Relaxed structures from a DFT study of a free-standing (100) film of 6 cation layers cut from polar orthorhombic (Pca21) Hf0.5Zr0.5O2; polar axis c, Hf and Zr in alternate planes, 1×2 cell, bare, doped with 2 In for Hf and 1 O vacancy per 51 Å² cell

They can include metastable forms, forms that only their symmetry keeps from distorting, and reference structures, such as a clean host or a free molecule. Many lattices were held, and may come from another functional. Learned potentials proposed many of the starting structures, and made any amorphous part.

A film (10 Hf, 2 In, 47 O and 12 Zr atoms), relaxed in r2SCAN+rVV10:
71
Lattice="5.0387 0 0 0 10.1229 0 0 0 29.3" pbc="T T F"
O 2.615 2.547 6.985
O 2.603 7.593 7.012
O 0.103 0.173 7.098
O 0.102 5.235 7.146
Zr 1.408 3.846 7.89
Zr 1.39 8.914 7.88
Hf 3.86 1.358 8.074
Hf 3.852 6.421 8.11
O 4.985 2.868 8.786
O 4.973 7.942 8.786
O 2.544 0.041 8.985
O 2.543 5.098 9.026
O 2.563 2.563 9.589
O 2.565 7.613 9.633
O 4.958 0.399 9.797
O 4.956 5.481 9.863
Zr 3.857 3.844 10.524
Zr 3.877 8.902 10.521
Hf 1.442 1.307 10.755
Hf 1.455 6.362 10.822
O 0.372 2.947 11.445
O 0.407 8.025 11.449
O 2.769 0.043 11.73
O 2.787 5.096 11.793
O 2.758 2.552 12.178
O 2.807 7.623 12.246
O 0.362 0.438 12.435
O 0.383 5.497 12.535
Zr 1.422 3.786 13.197
Zr 1.442 8.903 13.161
Hf 3.847 1.318 13.401
Hf 3.835 6.311 13.476
O 4.846 2.973 14.105
O 0.008 7.868 14.156
O 2.562 0.039 14.393
O 2.459 5.102 14.445
O 2.46 2.538 14.838
O 2.602 7.631 14.867
O 4.999 0.31 14.966
O 4.828 5.43 15.239
Zr 3.955 8.915 15.833
Hf 1.475 1.16 16.007
Zr 3.793 3.818 15.966
Hf 1.434 6.385 15.952
O 0.206 2.592 16.72
O 0.171 7.707 16.819
O 2.635 9.943 17.015
O 2.249 4.882 17.053
O 2.671 2.335 17.475
O 0.134 0.031 17.554
O 2.514 7.345 17.606
O 4.611 4.736 17.921
Zr 1.2 3.53 18.402
Zr 1.145 8.603 18.54
Hf 3.725 0.986 18.621
Hf 3.348 5.98 18.888
O 4.753 7.409 19.426
O 0.049 2.283 19.49
O 2.427 9.904 19.548
O 1.757 4.954 19.726
O 2.579 2.289 20.154
O 4.938 9.937 20.218
O 2.278 7.45 20.272
O 4.094 5.183 20.812
Zr 1.326 0.989 21.142
In 0.744 6.328 21.08
In 4.072 3.232 21.189
Zr 3.616 8.704 21.193
O 2.537 10.011 22.226
O 0.328 2.222 22.315
O 4.839 7.671 22.289

A film (10 Hf, 2 In, 47 O and 12 Zr atoms), relaxed in r2SCAN+rVV10:
71
Lattice="5.0387 0 0 0 10.1229 0 0 0 29.3" pbc="T T F"
O 2.465 2.357 6.991
O 2.459 7.414 6.994
O 5.006 0.01 7.146
O 5.003 5.069 7.155
Zr 1.264 3.663 7.89
Zr 1.26 8.725 7.889
Hf 3.708 1.186 8.104
Hf 3.703 6.246 8.109
O 4.812 2.726 8.777
O 4.805 7.79 8.771
O 2.384 4.923 9.035
O 2.389 9.985 9.025
O 2.404 2.385 9.591
O 2.397 7.445 9.597
O 4.784 0.277 9.867
O 4.777 5.343 9.878
Zr 3.711 3.665 10.519
Zr 3.708 8.728 10.514
Hf 1.309 1.139 10.802
Hf 1.304 6.201 10.813
O 0.289 2.847 11.407
O 0.285 7.91 11.403
O 2.65 4.932 11.808
O 2.652 9.994 11.793
O 2.663 2.389 12.173
O 2.652 7.448 12.182
O 0.272 0.345 12.532
O 0.265 5.406 12.551
Zr 1.313 3.65 13.161
Zr 1.299 8.71 13.157
Hf 3.684 1.119 13.455
Hf 3.662 6.171 13.465
O 4.706 2.867 14.043
O 4.688 7.918 14.026
O 2.326 4.915 14.498
O 2.346 9.979 14.462
O 2.354 2.372 14.793
O 2.319 7.423 14.808
O 4.744 0.323 15.157
O 4.709 5.41 15.19
Zr 3.717 3.646 15.809
Zr 3.702 8.69 15.786
Hf 1.336 1.086 16.074
Hf 1.291 6.161 16.127
O 0.316 2.815 16.671
O 0.296 7.895 16.683
O 2.624 4.912 17.136
O 2.685 9.972 17.073
O 2.725 2.37 17.442
O 2.661 7.416 17.471
O 0.277 0.254 17.758
O 0.144 5.291 17.827
Zr 1.357 3.653 18.423
Zr 1.321 8.705 18.435
Hf 3.743 1.082 18.692
Hf 3.577 6.11 18.813
O 5.026 2.572 19.394
O 4.872 7.67 19.389
O 2.399 10.019 19.626
O 2.051 5.025 19.746
O 2.447 7.544 20.139
O 2.576 2.387 20.177
O 4.835 0.15 20.408
O 4.352 5.309 20.664
In 0.924 6.483 20.996
In 4.093 3.391 21.143
Zr 1.367 1.103 21.248
Zr 3.673 8.828 21.209
O 4.96 7.779 22.223
O 0.385 2.455 22.309
O 2.508 10.03 22.3

A film (10 Hf, 2 In, 47 O and 12 Zr atoms), relaxed in r2SCAN+rVV10:
71
Lattice="5.0387 0 0 0 10.1229 0 0 0 29.3" pbc="T T F"
O 2.489 2.39 6.994
O 2.484 7.442 6.998
O 5.028 0.036 7.14
O 5.026 5.096 7.154
Zr 1.287 3.694 7.893
Zr 1.282 8.756 7.887
Hf 3.732 1.213 8.101
Hf 3.729 6.275 8.111
O 4.841 2.749 8.781
O 4.835 7.814 8.776
O 2.413 4.951 9.035
O 2.415 10.013 9.017
O 2.431 2.411 9.597
O 2.426 7.472 9.604
O 4.813 0.296 9.857
O 4.811 5.363 9.878
Zr 3.737 3.694 10.522
Zr 3.738 8.754 10.518
Hf 1.328 1.166 10.8
Hf 1.335 6.225 10.815
O 0.306 2.867 11.418
O 0.305 7.921 11.415
O 2.675 4.957 11.805
O 2.667 10.019 11.78
O 2.684 2.416 12.183
O 2.686 7.471 12.192
O 0.281 0.349 12.518
O 0.288 5.424 12.557
Zr 1.339 3.675 13.168
Zr 1.324 8.733 13.158
Hf 3.706 1.137 13.448
Hf 3.702 6.201 13.481
O 4.759 2.855 14.065
O 4.727 7.935 14.073
O 2.375 10.005 14.44
O 2.367 4.939 14.482
O 2.387 2.386 14.811
O 2.329 7.466 14.807
O 4.773 0.358 15.153
O 4.758 5.382 15.204
Zr 3.762 3.618 15.832
Zr 3.693 8.771 15.79
Hf 1.313 1.189 16.118
Hf 1.347 6.147 16.09
O 0.367 2.897 16.754
O 0.102 7.715 16.8
O 2.757 4.976 17.075
O 2.623 10.036 17.063
O 2.577 7.518 17.373
O 2.765 2.43 17.518
O 0.176 0.17 17.696
O 0.464 5.387 17.951
Zr 1.265 8.721 18.429
Hf 3.778 6.295 18.485
Hf 3.738 1.088 18.731
Zr 1.546 3.768 18.695
O 0.174 2.403 19.397
O 4.866 7.679 19.499
O 3.174 4.805 19.631
O 2.362 9.974 19.599
O 2.391 7.415 20.046
O 2.647 2.319 20.244
O 4.781 0.036 20.404
O 0.813 4.663 20.661
In 4.179 3.511 21.016
In 0.853 6.589 21.138
Zr 1.25 1.127 21.225
Zr 3.512 8.789 21.174
O 2.245 9.847 22.245
O 0.129 2.282 22.306
O 4.553 7.521 22.284

A film (10 Hf, 2 In, 47 O and 12 Zr atoms), relaxed in r2SCAN+rVV10:
71
Lattice="5.0387 0 0 0 10.1229 0 0 0 29.5" pbc="T T F"
O 4.881 0.922 6.988
O 4.882 5.985 7.002
O 2.363 3.248 7.205
O 2.361 8.304 7.215
Zr 1.129 4.741 7.875
Zr 1.126 9.804 7.869
Hf 3.678 2.075 8.145
Hf 3.676 7.134 8.157
O 4.919 3.524 8.741
O 4.918 8.586 8.743
O 2.561 0.549 9.057
O 2.558 5.611 9.068
O 0.06 0.906 9.612
O 0.058 5.966 9.632
O 2.756 2.932 9.954
O 2.758 7.989 9.971
Zr 3.987 4.479 10.529
Zr 3.991 9.544 10.52
Hf 1.479 1.698 10.879
Hf 1.479 6.756 10.895
O 0.248 3.233 11.403
O 0.246 8.293 11.408
O 2.547 0.165 11.842
O 2.548 5.227 11.853
O 0.011 0.58 12.237
O 0.008 5.639 12.269
O 2.348 2.557 12.651
O 2.338 7.607 12.682
Zr 1.091 4.099 13.203
Zr 1.083 9.162 13.192
Hf 3.608 1.293 13.567
Hf 3.599 6.341 13.599
O 4.838 2.842 14.076
O 4.833 7.897 14.089
O 2.537 9.889 14.543
O 2.525 4.826 14.563
O 0.037 0.191 14.892
O 0.027 5.246 14.941
O 2.745 2.157 15.317
O 2.729 7.211 15.375
Zr 4.004 3.682 15.893
Zr 3.988 8.766 15.858
Hf 1.492 0.891 16.239
Hf 1.474 5.937 16.285
O 0.281 2.445 16.759
O 0.194 7.464 16.794
O 2.574 4.454 17.225
O 2.533 9.476 17.209
O 0.036 4.831 17.647
O 5.036 9.905 17.559
O 2.44 1.786 17.939
O 2.315 6.807 18.101
Zr 1.034 8.357 18.535
Zr 1.176 3.282 18.583
Hf 3.597 0.482 18.909
Hf 3.617 5.536 18.967
O 0.001 1.884 19.448
O 4.928 7.041 19.599
O 2.664 3.981 19.819
O 2.416 9.145 19.811
O 0.089 4.466 20.332
O 4.905 9.514 20.336
O 2.707 1.425 20.626
O 2.823 6.399 20.874
In 4.07 2.861 21.119
In 0.898 6.049 21.293
Zr 3.647 8.189 21.41
Zr 1.277 0.394 21.481
O 0.248 1.804 22.373
O 0.009 7.356 22.511
O 2.45 9.292 22.512

A film (10 Hf, 2 In, 47 O and 12 Zr atoms), relaxed in r2SCAN+rVV10:
71
Lattice="5.0387 0 0 0 10.1229 0 0 0 29.3" pbc="T T F"
O 2.516 2.328 7.022
O 2.509 7.374 7.028
O 0.017 5.037 7.204
O 0.02 10.102 7.178
Zr 1.316 3.626 7.931
Zr 1.311 8.69 7.918
Hf 3.758 1.153 8.135
Hf 3.752 6.215 8.151
O 4.858 2.696 8.814
O 4.851 7.764 8.802
O 2.432 4.891 9.083
O 2.437 9.952 9.05
O 2.445 2.354 9.618
O 2.445 7.413 9.63
O 4.826 0.25 9.899
O 4.822 5.322 9.935
Zr 3.76 8.695 10.546
Zr 3.749 3.636 10.556
Hf 1.349 1.114 10.834
Hf 1.365 6.169 10.857
O 0.336 2.831 11.444
O 0.349 7.887 11.429
O 2.692 9.963 11.817
O 2.703 4.897 11.865
O 2.703 2.361 12.191
O 2.726 7.412 12.21
O 0.309 0.32 12.564
O 0.331 5.403 12.619
Zr 1.352 3.623 13.195
Zr 1.357 8.677 13.177
Hf 3.719 1.094 13.475
Hf 3.73 6.156 13.533
O 4.718 2.865 14.057
O 4.739 7.912 14.063
O 2.37 9.966 14.481
O 2.379 4.898 14.566
O 2.335 2.35 14.792
O 2.364 7.42 14.81
O 4.748 0.342 15.199
O 4.773 5.402 15.311
Zr 3.704 3.596 15.827
Zr 3.728 8.699 15.805
Hf 1.346 1.087 16.118
Hf 1.415 6.144 16.176
O 0.26 2.783 16.733
O 0.313 7.875 16.734
O 2.662 9.965 17.089
O 2.843 4.88 17.249
O 2.684 2.333 17.423
O 2.719 7.496 17.389
O 0.255 0.255 17.834
O 0.651 5.561 18.052
In 1.287 3.618 18.428
Zr 1.351 8.687 18.443
In 3.834 6.277 18.611
Zr 3.72 1.132 18.718
O 4.883 2.659 19.602
O 4.91 7.841 19.601
O 2.316 10.079 19.655
O 2.41 2.543 20.203
O 2.367 7.486 20.167
O 4.523 5.266 20.384
O 4.697 0.209 20.536
Hf 0.877 6.502 21.122
Hf 1.126 1.296 21.232
Zr 3.722 3.68 21.243
Zr 3.523 8.888 21.241
O 2.109 4.995 21.668
O 2.267 0.008 22.235
O 4.982 2.549 22.278
O 4.801 7.675 22.251

A film (10 Hf, 2 In, 47 O and 12 Zr atoms), relaxed in r2SCAN+rVV10:
71
Lattice="5.0387 0 0 0 10.1229 0 0 0 29.4" pbc="T T F"
O 2.545 2.341 7.019
O 2.536 7.39 7.031
O 0.045 5.053 7.2
O 0.047 10.115 7.179
Zr 1.345 3.64 7.926
Zr 1.336 8.703 7.921
Hf 3.784 1.167 8.134
Hf 3.78 6.228 8.15
O 4.888 2.709 8.81
O 4.875 7.778 8.806
O 2.463 4.902 9.074
O 2.465 9.965 9.052
O 2.476 2.365 9.616
O 2.468 7.426 9.634
O 4.854 0.264 9.902
O 4.851 5.335 9.932
Zr 3.783 8.71 10.548
Zr 3.783 3.647 10.552
Hf 1.378 1.128 10.833
Hf 1.386 6.184 10.86
O 0.376 2.85 11.438
O 0.364 7.898 11.438
O 2.729 4.913 11.849
O 2.717 9.976 11.821
O 2.749 2.375 12.19
O 2.74 7.426 12.219
O 0.338 0.335 12.565
O 0.353 5.416 12.629
Zr 1.403 3.639 13.192
Zr 1.369 8.694 13.185
Hf 3.747 1.101 13.482
Hf 3.752 6.179 13.532
O 4.775 2.868 14.062
O 4.745 7.941 14.077
O 2.42 4.908 14.538
O 2.397 9.976 14.484
O 2.39 2.357 14.792
O 2.361 7.425 14.819
O 4.78 0.379 15.219
O 4.792 5.419 15.339
Zr 3.781 3.583 15.813
Zr 3.715 8.741 15.823
Hf 1.375 1.143 16.15
Hf 1.418 6.176 16.177
O 0.386 2.896 16.768
O 0.246 7.833 16.765
O 2.82 4.896 17.143
O 2.673 10.002 17.11
O 2.822 2.367 17.443
O 2.644 7.546 17.364
O 0.283 0.299 17.815
O 0.756 5.626 18.294
In 3.799 6.259 18.434
In 1.515 3.675 18.513
Zr 1.304 8.72 18.482
Zr 3.792 1.152 18.791
O 4.671 7.912 19.448
O 2.352 0.003 19.649
O 0.12 2.616 19.638
O 2.096 7.636 20.222
O 2.681 2.538 20.308
O 3.808 5.389 20.301
O 4.792 0.168 20.511
Hf 0.522 6.507 20.849
Hf 1.318 1.21 21.225
Zr 4.305 3.6 21.234
Zr 3.476 8.884 21.198
O 0.965 4.708 21.48
O 4.64 7.588 22.167
O 2.349 10.07 22.305
O 0.116 2.256 22.381

A film (10 Hf, 2 In, 47 O and 12 Zr atoms), relaxed in r2SCAN+rVV10:
71
Lattice="5.0387 0 0 0 10.1229 0 0 0 29.4" pbc="T T F"
O 2.4 2.417 7.014
O 2.4 7.477 6.998
O 4.942 0.071 7.166
O 4.94 5.127 7.152
Zr 1.194 3.726 7.902
Zr 1.2 8.783 7.898
Hf 3.643 1.245 8.124
Hf 3.643 6.306 8.109
O 4.748 2.786 8.796
O 4.747 7.846 8.784
O 2.325 4.984 9.031
O 2.327 10.042 9.035
O 2.338 2.443 9.623
O 2.337 7.506 9.599
O 4.719 0.339 9.893
O 4.722 5.394 9.869
Zr 3.648 3.73 10.533
Zr 3.64 8.789 10.528
Hf 1.235 1.207 10.831
Hf 1.239 6.263 10.808
O 0.212 2.902 11.439
O 0.218 7.968 11.418
O 2.577 4.995 11.794
O 2.575 10.057 11.804
O 2.595 2.453 12.216
O 2.597 7.515 12.184
O 0.189 5.454 12.529
O 0.188 0.403 12.578
Zr 1.239 3.721 13.181
Zr 1.246 8.777 13.164
Hf 3.609 1.187 13.497
Hf 3.618 6.239 13.461
O 4.654 2.905 14.099
O 4.651 7.98 14.065
O 2.279 4.997 14.455
O 2.264 10.057 14.471
O 2.248 2.451 14.832
O 2.266 7.512 14.807
O 4.677 5.462 15.16
O 4.632 0.41 15.279
Zr 3.63 3.707 15.82
Zr 3.615 8.754 15.807
Hf 1.253 1.176 16.145
Hf 1.222 6.281 16.107
O 0.13 2.825 16.84
O 0.189 8.018 16.779
O 2.597 5.029 17.031
O 2.53 9.962 17.065
O 2.601 2.442 17.43
O 2.549 7.482 17.567
O 0.181 5.431 17.728
O 0.395 0.473 18.048
In 1.275 3.776 18.388
In 3.578 1.046 18.579
Zr 1.202 8.777 18.622
Zr 3.621 6.138 18.673
O 4.916 7.487 19.474
O 2.609 4.68 19.73
O 2.691 9.699 19.759
O 2.759 2.096 20.319
O 0.086 4.58 20.266
O 2.507 7.171 20.388
O 0.258 9.702 20.569
Hf 1.627 0.72 21.344
Zr 3.809 3.491 21.313
Hf 1.386 5.791 21.275
Zr 3.93 8.398 21.27
O 0.241 2.175 21.852
O 0.036 6.974 22.144
O 2.582 4.653 22.377
O 2.774 9.654 22.402

A film (10 Hf, 2 In, 47 O and 12 Zr atoms), relaxed in r2SCAN+rVV10:
71
Lattice="5.0387 0 0 0 10.1229 0 0 0 29.4" pbc="T T F"
O 4.895 0.876 6.987
O 4.868 5.903 6.992
O 2.373 3.192 7.222
O 2.35 8.226 7.191
Zr 1.122 4.677 7.878
Zr 1.131 9.738 7.856
Hf 3.668 7.068 8.14
Hf 3.688 2.011 8.151
O 4.904 8.527 8.709
O 4.935 3.451 8.77
O 2.577 0.479 9.027
O 2.552 5.543 9.076
O 0.077 0.838 9.613
O 0.051 5.899 9.615
O 2.748 7.929 9.938
O 2.769 2.851 9.988
Zr 3.996 4.413 10.537
Zr 3.976 9.485 10.499
Hf 1.465 1.64 10.901
Hf 1.486 6.681 10.866
O 0.243 8.223 11.363
O 0.234 3.163 11.453
O 2.534 0.107 11.805
O 2.543 5.146 11.854
O 5.032 0.514 12.237
O 0.008 5.581 12.246
O 2.347 7.538 12.629
O 2.332 2.482 12.728
Zr 1.072 9.066 13.144
Zr 1.096 4.062 13.226
Hf 3.635 1.251 13.592
Hf 3.602 6.281 13.583
O 4.82 7.831 14.065
O 4.912 2.749 14.152
O 2.49 9.863 14.473
O 2.573 4.739 14.581
O 5.023 0.068 14.84
O 0.064 5.204 14.907
O 2.699 7.193 15.292
O 2.932 2.012 15.539
Zr 3.953 8.684 15.883
Zr 4.075 3.668 15.966
Hf 1.395 0.797 16.076
Hf 1.494 5.898 16.291
O 0.537 2.447 16.791
O 0.258 7.502 16.751
O 2.615 4.424 17.228
O 2.601 9.726 17.165
O 0.104 9.921 17.536
O 0.042 4.921 17.586
O 2.445 6.952 17.926
Zr 1.098 8.373 18.589
In 1.057 3.282 18.66
In 3.689 0.584 18.871
Zr 3.616 5.631 18.928
O 4.246 2.512 19.168
O 4.911 7.117 19.538
O 2.199 4.459 19.847
O 2.433 9.343 19.806
O 2.097 1.826 20.231
O 4.979 9.566 20.298
O 4.704 4.63 20.599
O 2.561 6.77 20.675
Zr 3.524 3.098 21.207
Hf 1.268 0.444 21.376
Zr 3.76 8.184 21.356
Hf 1.207 5.568 21.488
O 4.823 1.738 21.945
O 0.062 7.046 22.294
O 2.298 4.192 22.413
O 2.555 9.451 22.396

A film (10 Hf, 2 In, 47 O and 12 Zr atoms), relaxed in r2SCAN+rVV10:
71
Lattice="5.0387 0 0 0 10.1229 0 0 0 29.3" pbc="T T F"
O 4.962 0.366 7.049
O 4.927 5.353 7.017
O 2.401 7.735 7.042
O 2.548 2.797 7.337
Zr 1.174 9.15 7.862
Zr 1.191 4.177 7.964
Hf 3.682 6.579 8.052
Hf 3.791 1.514 8.238
O 4.914 7.965 8.716
O 0.147 2.82 8.949
O 2.444 0.147 8.992
O 2.613 5.118 9.112
O 0.111 5.389 9.631
O 4.973 0.238 9.653
O 2.604 7.612 9.688
O 2.979 2.377 10.202
Zr 3.89 8.895 10.607
Hf 1.366 1.177 10.696
Zr 4.142 3.969 10.69
Hf 1.541 6.276 10.816
O 0.354 7.868 11.365
O 0.603 2.826 11.527
O 2.665 0.031 11.782
O 2.699 4.875 11.86
O 0.216 0.2 12.296
O 0.166 5.37 12.276
O 2.691 7.488 12.253
Zr 1.303 8.747 13.18
In 1.19 3.747 13.338
In 3.751 1.071 13.486
Zr 3.697 6.127 13.504
O 4.358 3.032 13.84
O 4.777 7.849 14.045
O 2.343 9.917 14.515
O 2.311 4.957 14.565
O 2.192 2.328 14.719
O 2.388 7.403 14.867
O 4.804 0.232 15.15
O 4.767 5.322 15.161
Zr 3.638 3.579 15.766
Zr 3.713 8.667 15.81
Hf 1.347 1.022 16.094
Hf 1.337 6.127 16.14
O 0.26 2.776 16.603
O 0.282 7.843 16.713
O 2.672 4.856 17.117
O 2.688 9.91 17.123
O 2.633 2.29 17.44
O 2.63 7.355 17.541
O 0.264 0.239 17.805
O 0.249 5.287 17.814
Zr 1.263 3.573 18.424
Zr 1.264 8.641 18.485
Hf 3.681 1.012 18.728
Hf 3.677 6.064 18.763
O 4.758 2.67 19.332
O 4.793 7.689 19.399
O 2.34 4.811 19.685
O 2.388 9.875 19.694
O 2.398 2.247 20.218
O 2.424 7.306 20.289
O 4.826 0.04 20.42
O 4.78 5.119 20.461
Zr 3.705 3.568 21.187
Zr 3.735 8.633 21.212
Hf 1.289 0.968 21.303
Hf 1.271 6.028 21.321
O 0.013 2.37 22.061
O 0.031 7.445 22.112
O 2.444 4.755 22.279
O 2.478 9.851 22.283

A film (10 Hf, 2 In, 47 O and 12 Zr atoms), relaxed in r2SCAN+rVV10:
71
Lattice="5.0387 0 0 0 10.1229 0 0 0 29.3" pbc="T T F"
O 2.43 2.286 7.012
O 2.406 7.329 7.029
O 4.957 4.996 7.208
O 4.968 10.059 7.17
Zr 1.227 3.582 7.922
Zr 1.208 8.643 7.92
Hf 3.668 1.111 8.127
Hf 3.648 6.169 8.153
O 4.772 2.651 8.813
O 4.737 7.725 8.805
O 2.349 9.906 9.036
O 2.338 4.84 9.077
O 2.362 2.31 9.606
O 2.322 7.366 9.633
O 4.742 0.199 9.891
O 4.717 5.292 9.944
Zr 3.651 8.651 10.536
Zr 3.658 3.596 10.553
Hf 1.256 1.079 10.815
Hf 1.24 6.141 10.881
O 0.26 2.8 11.425
O 0.228 7.85 11.456
O 2.601 9.935 11.796
O 2.593 4.871 11.863
O 2.656 2.326 12.176
O 2.621 7.402 12.204
O 0.233 0.297 12.558
O 0.196 5.35 12.657
Zr 1.294 3.567 13.188
Zr 1.272 8.68 13.172
Hf 3.652 1.074 13.484
Hf 3.576 6.117 13.53
O 4.743 2.749 14.091
O 4.699 7.838 14.13
O 2.351 9.937 14.467
O 2.155 4.868 14.567
O 2.321 2.307 14.78
O 2.271 7.48 14.754
O 4.744 0.248 15.22
O 4.331 5.536 15.409
In 3.722 3.584 15.787
Zr 3.65 8.658 15.795
In 1.141 6.259 15.954
Zr 1.273 1.138 16.113
O 0.277 2.786 16.891
O 0.095 7.873 17.027
O 2.674 10.015 17.099
O 2.651 7.379 17.448
O 2.693 2.517 17.525
O 0.526 5.355 17.758
O 0.274 0.273 17.903
Zr 1.458 8.786 18.486
Zr 1.319 3.691 18.569
Hf 4.078 6.463 18.604
Hf 3.775 1.222 18.729
O 2.942 4.881 19.08
O 4.975 2.644 19.59
O 2.435 0.029 19.686
O 0.1 7.801 19.685
O 2.609 7.585 20.195
O 2.466 2.59 20.281
O 0.146 5.244 20.311
O 4.814 0.268 20.546
Zr 3.801 3.946 21.088
Hf 1.185 1.414 21.31
Hf 1.182 6.611 21.27
Zr 3.654 9.011 21.334
O 2.543 5.274 21.94
O 5.03 2.761 22.187
O 2.348 0.082 22.288
O 4.969 7.778 22.288

A film (10 Hf, 2 In, 47 O and 12 Zr atoms), relaxed in r2SCAN+rVV10:
71
Lattice="5.0387 0 0 0 10.1229 0 0 0 29.3" pbc="T T F"
O 4.939 5.244 7.037
O 2.4 7.647 7.015
O 4.992 0.272 7.089
O 2.594 2.738 7.382
Zr 1.196 9.039 7.904
Zr 1.196 4.076 8.01
Hf 3.675 6.49 8.029
Hf 3.818 1.419 8.271
O 4.881 7.874 8.727
O 2.443 0.09 9.003
O 0.209 2.687 9.041
O 2.612 5.063 9.122
O 0.106 5.29 9.637
O 2.528 7.572 9.629
O 4.97 0.148 9.686
O 2.985 2.316 10.23
Zr 3.838 8.811 10.596
Hf 1.316 1.183 10.708
Zr 4.106 3.917 10.728
Hf 1.519 6.228 10.81
O 0.322 7.819 11.384
O 0.604 2.828 11.641
O 2.657 0.004 11.763
O 2.583 4.741 11.847
O 2.675 7.473 12.178
O 0.232 0.21 12.304
O 0.113 5.328 12.252
Zr 1.331 8.753 13.155
In 3.739 1.036 13.444
Zr 1.104 3.924 13.435
In 3.762 6.283 13.512
O 4.4 2.951 13.87
O 4.766 8.039 14.085
O 2.269 10.025 14.507
O 2.441 5.022 14.562
O 2.097 2.463 14.717
O 2.333 7.521 14.89
O 5.007 5.144 15.014
O 4.705 0.361 15.218
Zr 3.618 3.594 15.754
Zr 3.698 8.751 15.837
Hf 1.304 1.087 16.093
Hf 1.374 6.178 16.134
O 0.223 2.814 16.653
O 0.22 7.823 16.729
O 2.699 4.906 17.103
O 2.619 9.962 17.135
O 2.607 2.339 17.438
O 2.605 7.403 17.556
O 0.204 0.244 17.795
O 0.246 5.328 17.782
Zr 1.238 3.625 18.431
Zr 1.237 8.684 18.486
Hf 3.649 1.056 18.729
Hf 3.682 6.112 18.753
O 4.752 2.692 19.344
O 4.784 7.724 19.42
O 2.342 4.863 19.671
O 2.355 9.922 19.697
O 2.383 2.295 20.222
O 2.41 7.355 20.294
O 4.797 0.083 20.425
O 4.788 5.146 20.434
Zr 3.694 3.613 21.183
Zr 3.714 8.676 21.223
Hf 1.265 1.014 21.302
Hf 1.256 6.077 21.316
O 5.034 2.418 22.068
O 0.006 7.476 22.119
O 2.437 4.807 22.27
O 2.451 9.897 22.285

A film (10 Hf, 2 In, 47 O and 12 Zr atoms), relaxed in r2SCAN+rVV10:
71
Lattice="5.0387 0 0 0 10.1229 0 0 0 29.4" pbc="T T F"
O 4.848 0.672 7.004
O 4.806 5.655 7.007
O 2.297 8.006 7.16
O 2.319 2.975 7.252
Zr 1.051 4.437 7.914
Zr 1.082 9.51 7.85
Hf 3.6 6.843 8.125
Hf 3.632 1.786 8.177
O 4.853 8.288 8.71
O 4.878 3.215 8.848
O 2.521 0.257 8.992
O 2.483 5.331 9.08
O 0.01 0.608 9.633
O 5.011 5.68 9.634
O 2.653 7.727 9.891
O 2.662 2.652 10.028
Zr 3.921 9.228 10.489
Zr 3.893 4.22 10.57
Hf 1.346 1.466 10.935
Hf 1.406 6.488 10.867
O 0.164 7.992 11.418
O 0.027 2.898 11.557
O 2.531 10.101 11.764
O 2.42 4.948 11.866
O 0.002 0.234 12.219
O 4.944 5.376 12.262
O 2.352 7.425 12.548
O 2.088 2.245 12.873
Zr 1.062 8.854 13.236
Zr 0.924 3.874 13.325
Hf 3.63 1.026 13.409
Hf 3.523 6.137 13.586
O 4.762 7.697 14.124
O 4.485 2.653 14.195
O 2.403 4.685 14.55
O 2.379 9.965 14.474
O 4.968 5.151 14.926
O 4.852 10.11 14.879
O 2.517 7.238 15.153
Zr 3.856 8.578 15.979
In 1.273 0.828 16.116
In 4.007 3.565 16.062
Zr 1.41 5.883 16.208
O 0.876 2.772 16.48
O 0.243 7.443 16.843
O 2.807 4.789 17.23
O 2.606 9.763 17.156
O 3.112 2.224 17.54
O 0.04 9.841 17.599
O 0.264 4.875 17.829
O 2.728 7.251 17.779
Zr 1.56 3.346 18.462
Zr 1.308 8.46 18.551
Hf 3.779 0.761 18.759
Hf 3.806 5.877 18.86
O 0.359 1.948 19.258
O 0.193 7.156 19.58
O 2.41 9.724 19.723
O 2.41 4.692 19.781
O 2.732 2.138 20.258
O 4.899 9.81 20.372
O 4.837 4.814 20.549
O 2.683 7.169 20.499
Hf 1.237 0.982 21.12
Hf 1.186 6.07 21.31
Zr 3.589 3.582 21.441
Zr 3.674 8.626 21.445
O 0.029 2.275 22.04
O 0.037 7.398 22.268
O 2.415 9.94 22.29
O 2.329 4.79 22.396
